Simulation summary

revTPSS gives CV2Zr in Cmcm, no. 63 (remark: doubtful: it includes the strain energy of another functional's geometry) an E_form of -0.41 eV/atom.
r²SCAN+SOC predicts that ordered Hf0.5Zr0.5CuGa in P-6m2, no. 187 (2 + 2 superlattice) has an E_form of -0.46 eV/atom.